Ca2PbCl6 (R-3m) by DFT (r2SCAN) → ion-clamped dielectric constant (r²SCAN) 3.06
IrSi3P3 (Cm) by DFT (r2SCAN) → ion-clamped dielectric constant (r²SCAN) 13.35
zinc-blende Ge0.5Si0.5 (F-43m) by DFT (r2SCAN) → ion-clamped dielectric constant (r²SCAN) 12.95
NiPS (P21/c) by DFT (r2SCAN) → ion-clamped dielectric constant (r²SCAN) 16.98
LuSeBr (Pmmn) by DFT (r2SCAN) → ion-clamped dielectric constant (r²SCAN) 4.85
Cu3In3SiSe8 (P-4) by DFT (r2SCAN) → ion-clamped dielectric constant (r²SCAN) 8.86
GaNaSe2S2 (P1) by DFT (r2SCAN) → ion-clamped dielectric constant (r²SCAN) 5.85
Hf7Ca2O16 (R-3) by DFT (r2SCAN) → ion-clamped dielectric constant (r²SCAN) 4.24